Computed values

r2SCAN predicts that monoclinic (P21/c) ZrO2 with B on 12.5% of the cation sites and compensating vacancies on 3.12% of the O sites (stress-free, one quasi-random Zr28B4O62 cell) (remark: not checked against measurements) has a min(apc, bpc, cpc) of 5.162 Å, an intermediate axis length of the pseudocubic unit cell of 5.182 Å and a pseudocubic long-axis length of 5.314 Å.
PBEsol predicts that antipolar o-HfO2 (Pbca) with Ti substituted at 3.12% of the cation sites (no applied stress, one SQS realization with cell contents Hf31TiO64) (remark: not checked against measurements) has a min(apc, bpc, cpc) of 4.981 Å, an intermediate axis length of the pseudocubic unit cell of 5.038 Å and a pseudocubic long-axis length of 5.210 Å.
HSE06 predicts that P42/nmc tetragonal HfO2, In on 18.8% of cation sites, compensating O vacancies on 4.69% of O sites (no applied stress, one SQS realization with cell contents Hf26In6O61) (remark: not checked against measurements; the tetragonal cell is distorted, and is tetragonal only on average) has a min(apc, bpc, cpc) of 5.094 Å, an intermediate axis length of the pseudocubic unit cell of 5.111 Å and a pseudocubic long-axis length of 5.120 Å.
r2SCAN+rVV10 gives antipolar Pbca-HfO2 with 6.25% of the host cations replaced by erbium and 1.56% of the oxygen sites left vacant to compensate (no applied stress, one SQS realization with cell contents Hf30Er2O63) (remark: not checked against measurements) a min(apc, bpc, cpc) of 5.021 Å, an intermediate axis length of the pseudocubic unit cell of 5.066 Å and a pseudocubic long-axis length of 5.233 Å.
r2SCAN+rVV10 predicts that tetragonal ZrO2 (P42/nmc) whose cation sites are 6.25% La and 3.12% Si and whose O sites are 1.56% vacant for charge compensation (no applied stress, one SQS realization with cell contents Zr29La2SiO63) (remark: not checked against measurements) has a min(apc, bpc, cpc) of 5.120 Å, an intermediate axis length of the pseudocubic unit cell of 5.120 Å and a pseudocubic long-axis length of 5.195 Å.
r2SCAN gives tetragonal (P42/nmc) Hf0.5Zr0.5O2 co-doped with 6.25 at.% Sc and 3.12 at.% W (cation basis) (no applied stress, one SQS realization with cell contents Zr15Hf14Sc2WO64) (remark: not checked against measurements) a min(apc, bpc, cpc) of 5.074 Å, an intermediate axis length of the pseudocubic unit cell of 5.076 Å and a pseudocubic long-axis length of 5.214 Å.
LDA predicts that antipolar Pbca-ZrO2 with 6.25% of the host cations replaced by aluminum and 1.56% of the oxygen sites left vacant to compensate (epitaxially strained to the (111) plane of the polar phase at -1% biaxial strain, in its own lowest-energy orientation, single Zr30Al2O63 SQS) (remark: not checked against measurements) has a min(apc, bpc, cpc) of 4.981 Å, an intermediate axis length of the pseudocubic unit cell of 5.016 Å and a pseudocubic long-axis length of 5.158 Å.
PBEsol gives P42/nmc tetragonal Hf0.5Zr0.5O2, Sm on 18.8% of cation sites, compensating O vacancies on 4.69% of O sites (no applied stress, one SQS realization with cell contents Hf13Zr13Sm6O61) (remark: not checked against measurements; the tetragonal cell is distorted, and is tetragonal only on average; nearer to cubic than to tetragonal) a min(apc, bpc, cpc) of 5.146 Å, an intermediate axis length of the pseudocubic unit cell of 5.148 Å and a pseudocubic long-axis length of 5.150 Å.
PBEsol predicts that P42/nmc tetragonal Hf0.75Zr0.25O2, Al on 12.5% of cation sites, compensating O vacancies on 3.12% of O sites (no applied stress, one SQS realization with cell contents Hf21Zr7Al4O62) (remark: not checked against measurements; the tetragonal cell is distorted, and is tetragonal only on average) has a min(apc, bpc, cpc) of 5.035 Å, an intermediate axis length of the pseudocubic unit cell of 5.041 Å and a pseudocubic long-axis length of 5.157 Å.
r2SCAN predicts that antipolar Pbca-Hf0.5Zr0.5O2 with 18.8% of the host cations replaced by gadolinium and 4.69% of the oxygen sites left vacant to compensate (no applied stress, one SQS realization with cell contents Hf13Zr13Gd6O61) (remark: not checked against measurements; the antipolar phase is strongly distorted; a more distorted form of the stress-free antipolar phase is lower) has a min(apc, bpc, cpc) of 5.125 Å, an intermediate axis length of the pseudocubic unit cell of 5.173 Å and a pseudocubic long-axis length of 5.247 Å.
r2SCAN gives Er-doped m-Hf0.5Zr0.5O2 (P21/c), 18.8 cat% Er, with 4.69% compensating O vacancies (no applied stress, one SQS realization with cell contents Hf13Zr13Er6O61) (remark: not checked against measurements) a min(apc, bpc, cpc) of 5.199 Å, an intermediate axis length of the pseudocubic unit cell of 5.223 Å and a pseudocubic long-axis length of 5.347 Å.
PBEsol predicts that Si-doped tetragonal HfO2 (P42/nmc) with 6.25% of the cation sites substituted (epitaxially strained to the (001) plane of the polar phase at +1% biaxial strain, in its own lowest-energy orientation, single Hf30Si2O64 SQS) (remark: not checked against measurements; the tetragonal cell is distorted, and is tetragonal only on average) has a min(apc, bpc, cpc) of 5.017 Å, an intermediate axis length of the pseudocubic unit cell of 5.038 Å and a pseudocubic long-axis length of 5.317 Å.